First-principles data

[r²SCAN+D3(BJ)] WSSe (space group P-3m1), (0001) plane strained biaxially by -0.8%: lattice constant a = 3.207 Å, lattice constant c = 12.78 Å, density = 8.601 g/cm³, mean distance to the nearest neighbour = 2.444 Å, shortest distance from W to its first shell of neighbours = 2.406 Å, longest distance from W to its first shell of neighbours = 2.520 Å